crystal & system & method & remark & core-level In 3d5/2 binding energy (from the vacuum level of the adsorbate-free surface, calibrated to one measured line) [eV] \\
\hline
In₂O₃(111) (bixbyite, hydroxylated, bridging OH: 3.4 nm⁻²) & surface In atom (bonded to 5 O; 1.4 Å below the adsorbate-free surface's top heavy atom) beside the adsorbed product of the step O-InMe2* + O3 → O-InMe(CH2-OOOH)* (earlier: InMe3 binds at O-H and loses Me as CH4), adsorbed at an areal density of 0.56/nm² & r2SCAN ΔSCF on r2SCAN+rVV10 geometries & its lab check passed, but had no case like this; its calibration, in a metal, may not carry over; the product may have lower forms & 448.65 \\